According to HISS+SOC, the (100) surface of Ta2Mo9 (P-1) (15.5 Å film) (remark: doubtful: it includes the strain energy of another functional's geometry) has a surface energy γ of 3.9 J/m^2.
At the vdW-DF3-opt1 level, the (10-10) surface of Zr2In (P63/mmc) (thickness t = 8.7 Å) shows a surface energy γ of 1.9 J/m^2.
At the DFT (PBEsol) level, the (11-20) surface of Fe2Co (P-3m1) (7.9 Å film) shows a surface energy γ of 2.8 J/m^2.
According to rev-vdW-DF2, the (001) surface of V3SiC (Pnma) (thickness t = 5.6 Å) (remark: doubtful: it includes the strain energy of another functional's geometry) has a surface energy γ of 3.0 J/m^2.